Simulation summary

elemental silicon (Si), Ru interstitial defect, charge +1, spin 1/2, about D2d symmetry, nucleus: Si with 4 Si at 2.36 Å, 6.11 Å from the atom with the most spin, mean of 8 alike; r²SCAN on HSE06 geometries (remark: the isotropic part lacks core polarization); isotropic ²⁹Si hyperfine coupling a: -1.95 MHz; axial ²⁹Si hyperfine coupling b (A∥ = a + 2b): -0.75 MHz